Compound & Symmetry & Case & Functional & m$_h$* (harmonic average over directions) [mₑ] \\
\hline
Cd3Zn3Se5Te & P3m1 & +1.6% biaxial strain in the (0001) plane, other dimensions held & WC & 0.231 \\
cadmium zinc telluride CdZn$_7$Te$_8$ & R3m, no. 160 & - & PBEsol & 0.282 \\